DFT results

compound & symmetry & theory & remark & energy of mixing from Ag7Sn3 and Ag7In3 in the C2/m structure [meV/atom] \\
\hline
Ag₇In₂Sn & Cm & DFT-PBEsol & doubtful & -0.906 \\